Calculated properties

1. Cu transport along the Σ5 (001) twist grain boundary in fcc Rh: RPBE (remark: the same calculation in r2SCAN missed its lab check; may depend on the cell's width) segregation energy relative to the most stable site in bulk Rh (negative = favourable) -0.20 eV